SrCaYBiO6 (space group P-1), (1-12) surface
functional: r²SCAN
surface energy: 1.2 J/m2

Na2Bi4O7 (space group P-1), (001) surface
functional: r²SCAN+rVV10
surface energy: 0.2 J/m2

Zr2Fe2Ni5 (space group C2/m), (010) surface
functional: r²SCAN
surface energy: 2.4 J/m2

Mg2AlAsN4 (space group #31), (230) surface
functional: r²SCAN
surface energy: 1.6 J/m2

Ba5Bi3O (space group Fmmm), (210) surface
functional: r²SCAN
surface energy: 0.5 J/m2

Ta2MnFe3 (space group P63/mmc), (11-22) surface
functional: r²SCAN
surface energy: 2.8 J/m2

NaNi4H8 (space group #12), (001) surface, without spin polarization
functional: r²SCAN
surface energy: 0.3 J/m2

BaAgTeF (space group #129), (111) surface
functional: r²SCAN+rVV10
surface energy: 0.7 J/m2

TiW (space group #65), (001) surface
functional: r²SCAN
surface energy: 2.6 J/m2

AgPtO2 (space group #10), (10-2) surface
functional: r²SCAN
surface energy: 1.1 J/m2

GeMo2O8 (space group #13), (010) surface
functional: r²SCAN
surface energy: 0.1 J/m2

SrMo5O8 (space group #14), (012) surface
functional: r²SCAN
remark: may be polar
surface energy: 1.3 J/m2

Sc4Zn (space group #139), (103) surface
functional: GGA-PBEsol
surface energy: 1.4 J/m2

Ca5Hg3 (space group I4/mcm), (112) surface
functional: r²SCAN
surface energy: 0.6 J/m2

Ag2Au3Zn3 (space group #99), (104) surface
functional: GGA-PBEsol
surface energy: 1.0 J/m2

Ca2BiO2(AsO4) (space group #36), (110) surface
functional: r²SCAN
surface energy: 0.7 J/m2

1T-tungsten disulfide, (10-10) surface
functional: r²SCAN+rVV10
remark: perhaps lowered by a distortion
surface energy: 0.2 J/m2

ZrOsSi (space group #62), (100) surface
functional: r²SCAN
surface energy: 2.4 J/m2

Ba2P7Cl (space group #11), (010) surface
functional: r²SCAN
surface energy: 0.3 J/m2

BaSrZr2O6 (space group P4/mmm), (100) surface
functional: r²SCAN
surface energy: 1.2 J/m2

Ca(IO3)2·H2O (space group #14), (110) surface
functional: r²SCAN
surface energy: 0.4 J/m2

ordered Hf0.5Zr2.5Si2 (space group #83), (211) surface
functional: r²SCAN
surface energy: 2.0 J/m2

Zr3GaO (space group #63), (130) surface
functional: r²SCAN
surface energy: 1.6 J/m2

Sc2Ni4Ga3 (space group #166), (10-17) surface
functional: r²SCAN
surface energy: 1.5 J/m2